Simulation summary

We ran DD-r²SCAN on Ta on Hf's site in HfO2 (space group Pca21) (in its lowest form at each charge) (remark: the supercell may bias an open shell's anisotropy; not checked against measurements) and found that its lowest principal value of the elastic dipole (positive if it expands the crystal) (charge -1, Fermi level at the valence band top) is 0.0 eV, its middle principal value of the elastic dipole (positive if it expands the crystal) (charge -1, Fermi level at the valence band top) is 3.7 eV and its highest principal value of the elastic dipole (positive if it expands the crystal) (charge -1, Fermi level at the valence band top) is 5.7 eV.